1. α-NiS (#194), -1.6% [1-100] uniaxial strain: DFT-PBEsol electron-phonon coupling constant λ 0.764, conduction-electron mean free path at 300 K 3.088 nm